Computed values

crystal	space group	theory	result
Co₄H	#72	r²SCAN	max. atomic moment 1.99 μB; μ_0M_s 1.78 T; abs(P(E_F)) 65 %; magnetic energy difference ΔE = E_other − E_FM (lowest-energy other order) 31 meV per magnetic atom
Fe₂ZrF₁₀	#187	r²SCAN	net magnetization 0.00 μB/atom